DFT results

When a Hf atom (bonded to 4 N, and to 2 O of the surface) of intact adsorbed Hf(NMe2)4 on pristine (001) facet of m-HfO2 (coverage 0.95 per nm²) is calculated with r2SCAN ΔSCF on r2SCAN+rVV10 geometries (remark: its lab check passed, but had no case like this; the surface is metastable, as it has a lower form; partly dissociated, with a bond stretched by over 18%; includes a rearrangement of the slab; less sure for a transition metal in a compound), the core-level Hf 4f7/2 binding-energy shift (relative to the substrate's own line) is -1.07 eV, the initial-state part of the Hf 4f7/2 shift (relative to the substrate's own line) is -1.01 eV and the final-state (screening) part of the Hf 4f7/2 shift (relative to the substrate's own line) is -0.06 eV.